Relaxed structures from a DFT study of these cases:
- a 2-atom Au cluster on β-Si3N4(10-10) with 4.5 NH2 and 4.5 NH per nm²
- a single Au adatom on β-Si3N4(10-10) with 4.5 NH2 and 4.5 NH per nm²
- a 3-atom Au cluster on β-Si3N4(10-10) with 4.5 NH2 and 4.5 NH per nm²
- a 4-atom Au cluster on β-Si3N4(10-10) with 4.5 NH2 and 4.5 NH per nm²
- a 5-atom Au cluster on β-Si3N4(10-10) with 4.5 NH2 and 4.5 NH per nm²
- a 6-atom Au cluster on β-Si3N4(10-10) with 4.5 NH2 and 4.5 NH per nm²

They can include metastable forms and reference structures, such as a clean host or a free molecule. Learned potentials proposed many of the starting structures, and made any amorphous part.

A slab (Au6H30N54Si36), relaxed in r2SCAN+rVV10 with the first 48 atoms held:
126
Lattice="11.5584 0 0 -1.5723 11.451 0 0 0 27.6" pbc="T T F"
H 10.956 0.417 2
H 8.768 2.326 2
H 6.58 4.234 2
H 4.391 6.142 2
H 2.203 8.051 2
H 0.014 9.96 2
H 4.838 0.961 3.159
H 2.649 2.87 3.159
H 0.461 4.778 3.159
H 9.831 6.686 3.159
H 7.642 8.595 3.159
H 5.454 10.504 3.159
Si 10.872 0.317 3.477
Si 8.683 2.225 3.477
Si 6.495 4.134 3.477
Si 4.306 6.042 3.477
Si 2.118 7.951 3.477
Si -0.071 9.859 3.477
N 5.232 0.477 3.956
N 9.247 0.663 3.975
N 3.044 2.386 3.956
N 7.058 2.571 3.975
N 0.855 4.294 3.956
N 4.87 4.48 3.975
N 10.225 6.203 3.956
N 2.681 6.388 3.975
N 8.037 8.111 3.956
N 0.493 8.297 3.975
N 5.848 10.02 3.956
N 9.863 10.205 3.975
N 0.355 1.511 4.179
N 9.725 3.42 4.179
N 7.536 5.328 4.179
N 5.348 7.237 4.179
N 3.159 9.145 4.179
N 0.971 11.054 4.179
Si 1.998 1.186 4.629
Si -0.19 3.095 4.629
Si 9.18 5.004 4.629
Si 6.991 6.912 4.629
Si 4.803 8.82 4.629
Si 2.614 10.729 4.629
Si 6.138 1.516 4.997
Si 3.95 3.425 4.997
Si 1.761 5.333 4.997
Si -0.427 7.242 4.997
Si 8.943 9.15 4.997
Si 6.754 11.059 4.997
N 5.064 2.501 5.942
N 2.88 4.412 5.933
N 0.684 6.321 5.938
N 10.057 8.233 5.949
N 7.272 0.604 5.954
N 7.876 10.15 5.96
N 2.098 1.268 6.347
N -0.097 3.183 6.349
N 9.279 5.103 6.355
N 7.09 7.007 6.367
N 4.908 8.908 6.368
N 2.727 10.824 6.366
Si 3.209 0.36 7.305
Si 1.043 2.278 7.29
Si 10.413 4.197 7.303
Si 8.224 6.095 7.32
Si 6.035 7.997 7.334
Si 3.832 9.872 7.307
Si 7.426 0.758 7.678
Si 5.186 2.658 7.659
Si 3.004 4.549 7.654
Si 0.815 6.453 7.662
Si 10.187 8.368 7.678
Si 8.01 10.291 7.695
N 6.825 2.318 8.12
N 4.646 4.229 8.134
N 2.471 6.139 8.086
N 0.268 8.029 8.141
N 9.04 0.423 8.218
N 1.993 3.32 8.239
N 9.644 9.943 8.171
N 0.147 1.247 8.349
N 4.182 1.401 8.284
N -0.225 5.252 8.276
N 9.127 7.176 8.287
N 6.9 9.13 8.283
N 4.678 11.059 8.33
N 9.495 3.178 8.368
N 7.334 5.08 8.421
N 5.141 6.981 8.434
N 2.933 8.87 8.396
N 0.76 10.79 8.385
H 5.443 0.281 8.48
Si 10.113 1.65 8.87
Si 7.865 3.487 8.855
Si 5.69 5.39 8.878
Si 3.484 7.298 8.858
Si 1.288 9.216 8.869
Si -0.875 11.144 8.87
H -0.08 4.966 9.246
H 3.887 1.513 9.26
H 1.919 3.219 9.252
H 9.23 6.925 9.26
H 6.803 9.044 9.288
Au 4.721 10.669 10.416
N 7.729 3.149 10.537
N 10.216 1.764 10.631
N 5.462 5.202 10.573
N 3.268 7.027 10.608
N 1.049 9.061 10.557
N -1.078 11.115 10.581
H 6.858 2.744 10.862
H 4.963 4.38 10.904
H 4.129 6.577 10.948
H 1.099 0.343 11.045
H 10.578 0.893 11.03
H 9.307 2.014 11.024
H 0.922 8.143 10.961
H -0.852 10.209 10.976
Au 0.197 3.307 11.087
Au 1.896 5.265 11.09
H 3.118 7.881 11.138
H 8.08 3.813 11.214
H 6.208 5.441 11.208
H 1.53 9.69 11.192
Au 2.816 2.74 11.516
Au 4.527 0.882 11.797
Au 4.347 10.273 12.873

A slab (Au6H30N54Si36), relaxed in PBEsol with the first 48 atoms held:
126
Lattice="11.5584 0 0 -1.5723 11.451 0 0 0 27.6" pbc="T T F"
H 10.956 0.417 2
H 8.768 2.326 2
H 6.58 4.234 2
H 4.391 6.142 2
H 2.203 8.051 2
H 0.014 9.96 2
H 4.838 0.961 3.159
H 2.649 2.87 3.159
H 0.461 4.778 3.159
H 9.831 6.686 3.159
H 7.642 8.595 3.159
H 5.454 10.504 3.159
Si 10.872 0.317 3.477
Si 8.683 2.225 3.477
Si 6.495 4.134 3.477
Si 4.306 6.042 3.477
Si 2.118 7.951 3.477
Si -0.071 9.859 3.477
N 5.232 0.477 3.956
N 9.247 0.663 3.975
N 3.044 2.386 3.956
N 7.058 2.571 3.975
N 0.855 4.294 3.956
N 4.87 4.48 3.975
N 10.225 6.203 3.956
N 2.681 6.388 3.975
N 8.037 8.111 3.956
N 0.493 8.297 3.975
N 5.848 10.02 3.956
N 9.863 10.205 3.975
N 0.355 1.511 4.179
N 9.725 3.42 4.179
N 7.536 5.328 4.179
N 5.348 7.237 4.179
N 3.159 9.145 4.179
N 0.971 11.054 4.179
Si 1.998 1.186 4.629
Si -0.19 3.095 4.629
Si 9.18 5.004 4.629
Si 6.991 6.912 4.629
Si 4.803 8.82 4.629
Si 2.614 10.729 4.629
Si 6.138 1.516 4.997
Si 3.95 3.425 4.997
Si 1.761 5.333 4.997
Si -0.427 7.242 4.997
Si 8.943 9.15 4.997
Si 6.754 11.059 4.997
N 7.251 0.603 5.947
N 7.871 10.137 5.94
N 5.071 2.517 5.955
N 2.884 4.427 5.964
N 0.7 6.326 5.966
N 10.058 8.229 5.953
N 2.118 1.292 6.372
N -0.084 3.182 6.365
N 9.288 5.09 6.366
N 7.108 6.999 6.353
N 4.913 8.915 6.355
N 2.724 10.834 6.359
Si 3.25 0.386 7.333
Si 1.057 2.292 7.331
Si 10.441 4.205 7.326
Si 8.251 6.118 7.322
Si 6.068 8.023 7.301
Si 3.866 9.936 7.307
Si 7.393 0.737 7.673
Si 5.199 2.646 7.685
Si 3.014 4.579 7.697
Si 0.834 6.471 7.707
Si 10.19 8.374 7.684
Si 8.016 10.281 7.664
N 9.054 0.431 8.079
N 9.66 9.971 8.141
N 6.85 2.327 8.169
N 4.656 4.23 8.165
N 2.488 6.162 8.243
N 0.276 8.055 8.151
N 4.177 1.435 8.332
N 1.98 3.361 8.297
N -0.201 5.255 8.311
N 9.154 7.173 8.305
N 6.973 9.085 8.276
N 4.766 11 8.305
N 9.536 3.169 8.423
N 7.341 5.094 8.418
N 5.168 6.986 8.373
N 2.948 8.921 8.382
N 0.787 10.822 8.443
N 0.17 1.279 8.455
Si 7.902 3.523 8.834
Si 5.697 5.419 8.847
Si 10.067 1.583 8.852
Si 3.565 7.388 8.867
Si 1.312 9.227 8.872
Si -0.862 11.132 8.892
H 4.561 0.958 9.15
H 5.006 10.633 9.246
H 1.856 3.274 9.304
H -0.315 5.177 9.332
H 9.083 7.084 9.331
H 7.009 8.895 9.293
N 9.813 1.294 10.605
N 7.78 3.45 10.628
N 5.564 5.195 10.577
N 3.641 7.578 10.643
N 1.192 8.918 10.58
N -1.129 10.971 10.6
H 10.649 0.705 10.88
H 6.892 3.954 10.88
H 2.693 7.911 10.945
H 0.321 8.47 10.901
H 10.004 10.091 10.932
H 7.755 2.49 11.007
H 4.721 4.764 10.953
Au 5.124 9.154 11.088
Au 6.754 11.175 11.084
H 9.847 2.168 11.164
H 5.933 5.93 11.188
H 3.903 6.732 11.155
H 1.457 9.663 11.227
H -0.392 11.267 11.24
Au 9.391 4.556 11.351
Au 7.723 8.753 11.606
Au 9.707 7.21 11.786
Au 0.131 5.475 11.991

A slab (Au6H30N54Si36), relaxed in rev-vdW-DF2 with the first 48 atoms held:
126
Lattice="11.5584 0 0 -1.5723 11.451 0 0 0 27.6" pbc="T T F"
H 10.956 0.417 2
H 8.768 2.326 2
H 6.58 4.234 2
H 4.391 6.142 2
H 2.203 8.051 2
H 0.014 9.96 2
H 4.838 0.961 3.159
H 2.649 2.87 3.159
H 0.461 4.778 3.159
H 9.831 6.686 3.159
H 7.642 8.595 3.159
H 5.454 10.504 3.159
Si 10.872 0.317 3.477
Si 8.683 2.225 3.477
Si 6.495 4.134 3.477
Si 4.306 6.042 3.477
Si 2.118 7.951 3.477
Si -0.071 9.859 3.477
N 5.232 0.477 3.956
N 9.247 0.663 3.975
N 3.044 2.386 3.956
N 7.058 2.571 3.975
N 0.855 4.294 3.956
N 4.87 4.48 3.975
N 10.225 6.203 3.956
N 2.681 6.388 3.975
N 8.037 8.111 3.956
N 0.493 8.297 3.975
N 5.848 10.02 3.956
N 9.863 10.205 3.975
N 0.355 1.511 4.179
N 9.725 3.42 4.179
N 7.536 5.328 4.179
N 5.348 7.237 4.179
N 3.159 9.145 4.179
N 0.971 11.054 4.179
Si 1.998 1.186 4.629
Si -0.19 3.095 4.629
Si 9.18 5.004 4.629
Si 6.991 6.912 4.629
Si 4.803 8.82 4.629
Si 2.614 10.729 4.629
Si 6.138 1.516 4.997
Si 3.95 3.425 4.997
Si 1.761 5.333 4.997
Si -0.427 7.242 4.997
Si 8.943 9.15 4.997
Si 6.754 11.059 4.997
N 7.87 10.136 5.945
N 7.251 0.602 5.951
N 5.069 2.511 5.961
N 2.885 4.425 5.969
N 0.7 6.325 5.969
N 10.056 8.226 5.957
N 2.111 1.291 6.373
N -0.086 3.183 6.368
N 9.285 5.092 6.37
N 7.104 6.999 6.359
N 4.908 8.913 6.36
N 2.721 10.831 6.361
Si 3.249 0.386 7.333
Si 1.059 2.294 7.34
Si 10.438 4.205 7.331
Si 8.248 6.119 7.331
Si 6.065 8.024 7.312
Si 3.866 9.937 7.318
Si 7.399 0.744 7.679
Si 5.209 2.656 7.692
Si 3.017 4.581 7.708
Si 0.838 6.479 7.712
Si 10.195 8.381 7.691
Si 8.02 10.289 7.672
N 9.06 0.438 8.096
N 6.86 2.338 8.176
N 4.665 4.24 8.173
N 2.492 6.168 8.245
N 0.285 8.066 8.156
N 9.665 9.978 8.152
N 4.171 1.451 8.313
N 1.972 3.371 8.317
N -0.202 5.263 8.313
N 9.159 7.176 8.312
N 6.977 9.089 8.282
N 4.777 11.004 8.299
N 9.543 3.177 8.442
N 7.349 5.104 8.447
N 5.173 6.995 8.404
N 2.957 8.927 8.41
N 0.177 1.285 8.471
N 0.796 10.834 8.461
Si 10.076 1.591 8.872
Si 7.91 3.529 8.855
Si 5.703 5.425 8.876
Si 3.565 7.388 8.894
Si 1.319 9.236 8.892
Si -0.855 11.139 8.907
H 4.263 1.192 9.294
H 1.731 3.393 9.307
H -0.333 5.204 9.329
H 9.08 7.09 9.333
H 6.998 8.909 9.294
H 4.915 10.718 9.279
N 9.836 1.313 10.632
N 5.562 5.185 10.603
N 1.192 8.93 10.6
N -1.103 10.971 10.619
N 7.808 3.439 10.655
N 3.627 7.537 10.68
H 10.649 0.713 10.915
H 6.929 3.926 10.931
H 0.315 8.506 10.93
H 7.79 2.478 11.029
H 4.74 4.719 10.982
H 2.687 7.847 11.002
H 10.043 10.094 10.962
H 9.892 2.183 11.189
H 5.944 5.889 11.241
H 3.908 6.691 11.179
Au 5.084 9.174 11.183
H 1.488 9.66 11.249
Au 6.721 11.201 11.169
H -0.369 11.287 11.252
Au 9.442 4.563 11.399
Au 7.722 8.739 11.686
Au 9.772 7.237 11.851
Au 0.243 5.463 11.969

A slab (Au6H30N54Si36), relaxed in PBEsol with the first 48 atoms held:
126
Lattice="11.5584 0 0 -1.5723 11.451 0 0 0 27.6" pbc="T T F"
H 10.956 0.417 2
H 8.768 2.326 2
H 6.58 4.234 2
H 4.391 6.142 2
H 2.203 8.051 2
H 0.014 9.96 2
H 4.838 0.961 3.159
H 2.649 2.87 3.159
H 0.461 4.778 3.159
H 9.831 6.686 3.159
H 7.642 8.595 3.159
H 5.454 10.504 3.159
Si 10.872 0.317 3.477
Si 8.683 2.225 3.477
Si 6.495 4.134 3.477
Si 4.306 6.042 3.477
Si 2.118 7.951 3.477
Si -0.071 9.859 3.477
N 5.232 0.477 3.956
N 9.247 0.663 3.975
N 3.044 2.386 3.956
N 7.058 2.571 3.975
N 0.855 4.294 3.956
N 4.87 4.48 3.975
N 10.225 6.203 3.956
N 2.681 6.388 3.975
N 8.037 8.111 3.956
N 0.493 8.297 3.975
N 5.848 10.02 3.956
N 9.863 10.205 3.975
N 0.355 1.511 4.179
N 9.725 3.42 4.179
N 7.536 5.328 4.179
N 5.348 7.237 4.179
N 3.159 9.145 4.179
N 0.971 11.054 4.179
Si 1.998 1.186 4.629
Si -0.19 3.095 4.629
Si 9.18 5.004 4.629
Si 6.991 6.912 4.629
Si 4.803 8.82 4.629
Si 2.614 10.729 4.629
Si 6.138 1.516 4.997
Si 3.95 3.425 4.997
Si 1.761 5.333 4.997
Si -0.427 7.242 4.997
Si 8.943 9.15 4.997
Si 6.754 11.059 4.997
N 2.877 4.41 5.95
N 0.691 6.321 5.939
N 10.055 8.231 5.944
N 7.264 0.615 5.964
N 5.08 2.515 5.964
N 7.869 10.147 5.956
N 2.125 1.288 6.37
N -0.073 3.179 6.352
N 9.285 5.095 6.352
N 7.095 7.011 6.359
N 4.913 8.906 6.372
N 2.733 10.823 6.379
Si 3.214 0.355 7.325
Si 1.048 2.28 7.329
Si 10.434 4.194 7.299
Si 8.237 6.109 7.308
Si 6.047 8 7.336
Si 3.853 9.889 7.33
Si 7.428 0.77 7.694
Si 5.227 2.679 7.695
Si 2.996 4.55 7.679
Si 0.824 6.457 7.666
Si 10.19 8.364 7.672
Si 8.005 10.278 7.689
N 4.639 4.231 8.148
N 2.468 6.139 8.139
N 0.294 8.056 8.086
N 9.042 0.406 8.195
N 6.863 2.343 8.223
N 9.643 9.941 8.15
N 2.011 3.303 8.304
N -0.201 5.244 8.269
N 9.129 7.179 8.299
N 6.927 9.096 8.329
N 4.747 11.02 8.317
N 0.155 1.25 8.4
N 4.277 1.341 8.367
N 9.53 3.159 8.355
N 7.311 5.092 8.372
N 0.75 10.787 8.413
N 5.156 6.991 8.452
N 2.965 8.893 8.455
H 5.066 0.626 8.553
Si 10.087 1.615 8.898
Si 7.942 3.57 8.884
Si 5.688 5.396 8.885
Si 3.504 7.292 8.902
Si 1.298 9.212 8.875
Si -0.898 11.129 8.898
H 7.251 8.672 9.2
H 5.038 10.623 9.214
H 1.843 3.291 9.325
H -0.226 5.106 9.297
H 9.329 6.843 9.265
Au 3.644 1.432 10.363
N 9.89 1.611 10.619
N 5.569 5.048 10.575
N 3.243 7.105 10.602
N 1.067 8.934 10.627
N -1.174 10.959 10.587
N 8.051 3.708 10.65
H 4.691 4.637 10.904
H 2.708 6.281 10.917
H 1.918 8.402 10.934
H -1.274 10.005 10.948
H 10.176 0.703 11.008
H 8.464 2.837 11.044
H 7.113 3.933 11.031
H 10.514 2.315 11.052
Au 9.456 5.343 11.064
Au -0.426 7.328 11.073
H 0.96 0.086 11.23
H 1.002 9.807 11.174
H 5.923 5.727 11.251
H 3.991 7.324 11.258
Au 0.483 4.864 11.573
Au 2.041 2.919 11.926
Au 3.197 0.695 12.769

A slab (Au6H30N54Si36), relaxed in rev-vdW-DF2 with the first 48 atoms held:
126
Lattice="11.5584 0 0 -1.5723 11.451 0 0 0 27.6" pbc="T T F"
H 10.956 0.417 2
H 8.768 2.326 2
H 6.58 4.234 2
H 4.391 6.142 2
H 2.203 8.051 2
H 0.014 9.96 2
H 4.838 0.961 3.159
H 2.649 2.87 3.159
H 0.461 4.778 3.159
H 9.831 6.686 3.159
H 7.642 8.595 3.159
H 5.454 10.504 3.159
Si 10.872 0.317 3.477
Si 8.683 2.225 3.477
Si 6.495 4.134 3.477
Si 4.306 6.042 3.477
Si 2.118 7.951 3.477
Si -0.071 9.859 3.477
N 5.232 0.477 3.956
N 9.247 0.663 3.975
N 3.044 2.386 3.956
N 7.058 2.571 3.975
N 0.855 4.294 3.956
N 4.87 4.48 3.975
N 10.225 6.203 3.956
N 2.681 6.388 3.975
N 8.037 8.111 3.956
N 0.493 8.297 3.975
N 5.848 10.02 3.956
N 9.863 10.205 3.975
N 0.355 1.511 4.179
N 9.725 3.42 4.179
N 7.536 5.328 4.179
N 5.348 7.237 4.179
N 3.159 9.145 4.179
N 0.971 11.054 4.179
Si 1.998 1.186 4.629
Si -0.19 3.095 4.629
Si 9.18 5.004 4.629
Si 6.991 6.912 4.629
Si 4.803 8.82 4.629
Si 2.614 10.729 4.629
Si 6.138 1.516 4.997
Si 3.95 3.425 4.997
Si 1.761 5.333 4.997
Si -0.427 7.242 4.997
Si 8.943 9.15 4.997
Si 6.754 11.059 4.997
N 0.69 6.32 5.945
N 10.056 8.231 5.947
N 7.261 0.612 5.968
N 5.078 2.514 5.965
N 2.875 4.409 5.952
N 7.866 10.143 5.96
N 2.118 1.287 6.374
N -0.083 3.173 6.358
N 9.278 5.087 6.359
N 7.091 7.005 6.363
N 4.91 8.903 6.375
N 2.729 10.821 6.384
Si 3.208 0.353 7.331
Si 1.044 2.28 7.338
Si 10.427 4.191 7.314
Si 8.232 6.103 7.319
Si 6.045 7.998 7.342
Si 3.853 9.889 7.339
Si 7.429 0.768 7.701
Si 5.231 2.687 7.696
Si 2.999 4.554 7.684
Si 0.826 6.462 7.676
Si 10.195 8.367 7.679
Si 8.011 10.28 7.696
N 4.644 4.238 8.148
N 0.298 8.06 8.108
N 9.048 0.411 8.198
N 6.864 2.344 8.226
N 2.47 6.143 8.153
N 9.65 9.948 8.155
N 2.011 3.307 8.307
N -0.201 5.245 8.278
N 9.136 7.176 8.296
N 6.934 9.094 8.329
N 4.756 11.014 8.323
N 0.16 1.26 8.43
N 4.269 1.353 8.371
N 9.534 3.169 8.398
N 7.316 5.096 8.405
N 0.753 10.794 8.434
N 5.159 6.997 8.468
N 2.969 8.899 8.476
H 5.04 0.647 8.571
Si 10.086 1.615 8.924
Si 7.935 3.566 8.915
Si 5.685 5.4 8.905
Si 3.506 7.297 8.923
Si 1.304 9.22 8.9
Si -0.896 11.133 8.917
H 7.184 8.724 9.247
H 5.014 10.641 9.239
H 1.838 3.297 9.322
H -0.224 5.103 9.299
H 9.285 6.883 9.276
Au 3.711 1.449 10.425
N 9.866 1.577 10.643
N 5.536 5.049 10.593
N 3.255 7.104 10.623
N -1.178 10.95 10.604
N 8.005 3.675 10.688
N 1.072 8.975 10.659
H 4.652 4.648 10.914
H 10.092 0.657 11.032
H 2.734 6.283 10.953
H 1.906 8.459 11.002
H -1.303 10.005 10.975
H 10.482 2.254 11.117
H 8.412 2.813 11.091
H 7.069 3.881 11.068
Au 9.399 5.364 11.159
Au -0.475 7.358 11.161
H 0.99 9.854 11.186
H 0.904 0.094 11.265
H 5.897 5.712 11.279
H 3.992 7.351 11.28
Au 0.467 4.857 11.661
Au 2.088 2.935 12.034
Au 3.384 0.738 12.883
